Calculated properties

formula; system; theory; result
pair of neutral Si and Rb atoms in vacuum; lowest state identified, negative values mean the rubidium end is negative; scalar-relativistic r²SCAN; "dipole moment μ at an interatomic distance of 1.8 Å 6.52 D; dipole moment μ at an interatomic distance of 2 Å 6.84 D; dipole moment μ at an interatomic distance of 2.2 Å 5.08 D; dipole moment μ at an interatomic distance of 2.4 Å 6.70 D; dipole moment μ at an interatomic distance of 2.6 Å 7.83 D"
gaseous MoO2HCl; -; PBE0-D3(BJ); "μ 1.52 D; HOMO energy level -9.89 eV; calculated ε_LUMO − ε_HOMO 6.08 eV; vibrational zero-point energy 38.8 kJ/mol; entropy at 298 K and standard pressure 315 J/(mol K); harmonic IR peak position of the most intense band 1037 cm^-1"
gaseous Pt(acac)2; acac: acetylacetonate; PBE0-D3(BJ); "molecular dipole moment 0.01 D; HOMO energy level -5.95 eV; calculated HOMO–LUMO separation 4.65 eV; E_ZPE 598.5 kJ/mol; entropy S°(T) at T = 298 K 539 J/(mol K)"
gaseous B(CO); name: carbonylboron; ωB97M-V without VV10//ωB97X-D3(BJ); dipole moment μ 0.98 D
gaseous MoO2(Me-amd)2; Me-amd: N,N'-dimethylacetamidinato; PBE0-D3(BJ); "μ 6.18 D; HOMO energy level -6.14 eV; calculated ε_LUMO − ε_HOMO 4.74 eV; vibrational zero-point energy 707.3 kJ/mol; entropy at 298 K and standard pressure 611 J/(mol K); harmonic IR peak position of the most intense band 1691 cm^-1"
gaseous RhCp(C2H4)(CO); name: carbonyl(cyclopentadienyl)(ethylene)rhodium; ωB97M-V without VV10//ωB97X-D3(BJ); dipole moment μ 1.73 D
gaseous MoF3Cl2; name: dichlorotrifluoromolybdenum; ωB97M-V without VV10//ωB97X-D3(BJ); dipole moment μ 0.34 D
gaseous nBu; name: butyl radical; ωB97M-V without VV10//ωB97X-D3(BJ); dipole moment μ 0.32 D
gaseous GaF2Cl; -; PBE0-D3(BJ); "μ 1.07 D; HOMO energy level -10.13 eV; calculated ε_LUMO − ε_HOMO 7.81 eV; vibrational zero-point energy 14.4 kJ/mol; entropy at 298 K and standard pressure 312 J/(mol K); harmonic IR peak position of the most intense band 742 cm^-1"
gaseous Si(CH3)2(OSiH3)(N(CH3)2); -; ωB97X-D3(BJ); μ 1.45 D
pair of neutral Ne and Os atoms in vacuum; lowest state identified, negative values mean the osmium end is negative; scalar-relativistic r²SCAN; "dipole moment μ at an interatomic distance of 0.6 Å -1.39 D; dipole moment μ at an interatomic distance of 0.7 Å -1.13 D; dipole moment μ at an interatomic distance of 0.8 Å -1.74 D; dipole moment μ at an interatomic distance of 0.9 Å -3.46 D; dipole moment μ at an interatomic distance of 1 Å -4.31 D; dipole moment μ at an interatomic distance of 1.1 Å -3.82 D"
gaseous [Zn(OH)2]2; -; PBE0-D3(BJ); "μ 0.17 D; HOMO energy level -7.89 eV; calculated ε_LUMO − ε_HOMO 6.50 eV; vibrational zero-point energy 142.0 kJ/mol; entropy at 298 K and standard pressure 420 J/(mol K); harmonic IR peak position of the most intense band 664 cm^-1"
gaseous ZrCl4(PMe3); -; PBE0-D3(BJ); "μ 6.43 D; HOMO energy level -7.62 eV; calculated ε_LUMO − ε_HOMO 5.39 eV; vibrational zero-point energy 313.5 kJ/mol; entropy at 298 K and standard pressure 521 J/(mol K); harmonic IR peak position of the most intense band 393 cm^-1"
gaseous AsCl2(hmds); hmds: bis(trimethylsilyl)amido; PBE0-D3(BJ); "μ 3.56 D; HOMO energy level -7.52 eV; calculated ε_LUMO − ε_HOMO 6.34 eV; vibrational zero-point energy 610.6 kJ/mol; entropy at 298 K and standard pressure 609 J/(mol K); harmonic IR peak position of the most intense band 898 cm^-1"
gaseous [In(NCO)3]2; -; PBE0-D3(BJ); "μ 0.94 D; HOMO energy level -8.98 eV; calculated ε_LUMO − ε_HOMO 6.36 eV; vibrational zero-point energy 211.5 kJ/mol; entropy at 298 K and standard pressure 720 J/(mol K); harmonic IR peak position of the most intense band 2326 cm^-1"
gaseous SnH3(NiPr2); -; PBE0-D3(BJ); "μ 0.71 D; HOMO energy level -5.84 eV; calculated ε_LUMO − ε_HOMO 5.53 eV; vibrational zero-point energy 563.6 kJ/mol; entropy at 298 K and standard pressure 453 J/(mol K); harmonic IR peak position of the most intense band 702 cm^-1"
pair of neutral Cr and Lu atoms in vacuum; lowest state identified, negative values mean the lutetium end is negative; scalar-relativistic r²SCAN; "dipole moment μ at an interatomic distance of 2.2 Å 0.73 D; dipole moment μ at an interatomic distance of 2.4 Å 0.80 D"
gaseous MoO2Et; name: ethyldioxomolybdenum; ωB97M-V without VV10//ωB97X-D3(BJ); dipole moment μ 5.54 D
gaseous PN; name: phosphorus mononitride; ωB97M-V without VV10//ωB97X-D3(BJ); "dipole moment μ 3.06 D; isotropic static electronic polarizability 4.19 Å3"
gaseous IrCp(CO)(PH3); -; PBE0-D3(BJ); "μ 3.05 D; HOMO energy level -5.40 eV; calculated ε_LUMO − ε_HOMO 4.81 eV; vibrational zero-point energy 318.9 kJ/mol; entropy at 298 K and standard pressure 419 J/(mol K); harmonic IR peak position of the most intense band 2058 cm^-1"
gaseous SiH(OH); name: hydrido(hydroxo)silicon; ωB97M-V without VV10//ωB97X-D3(BJ); dipole moment μ 1.23 D
gaseous CH3CHO; -; PBE0-D3(BJ); "molecular dipole moment 2.86 D; HOMO energy level -7.52 eV; calculated HOMO–LUMO separation 6.77 eV; E_ZPE 145.8 kJ/mol; entropy S°(T) at T = 298 K 262 J/(mol K)"
gaseous InCl2(hmds); hmds: bis(trimethylsilyl)amido; PBE0-D3(BJ); "μ 3.34 D; HOMO energy level -7.26 eV; calculated ε_LUMO − ε_HOMO 5.34 eV; vibrational zero-point energy 604.6 kJ/mol; entropy at 298 K and standard pressure 635 J/(mol K); harmonic IR peak position of the most intense band 991 cm^-1"
gaseous SnHMe3; -; PBE0-D3(BJ); "μ 0.58 D; HOMO energy level -7.83 eV; calculated ε_LUMO − ε_HOMO 7.56 eV; vibrational zero-point energy 300.8 kJ/mol; entropy at 298 K and standard pressure 370 J/(mol K); harmonic IR peak position of the most intense band 1889 cm^-1"